Simulation summary

DFT-r2SCAN run on LaYCu2Sb4 (P4mm) finished: heat of formation = -0.77 eV per atom
DFT-PBEsol run on GeSn₂N₄ (P2₁/m) finished: lowest zone-center optical phonon frequency (negative if imaginary) = 36.52 cm^-1
PBE+U run on BiCrO2F2 (C2/c) finished: volume per atom = 14.3 Å3/atom
DFT-r2SCAN run on MAX-phase Zr₂InN finished: density of states within about 0.2 eV of the Fermi energy = 0.393 states/eV per atom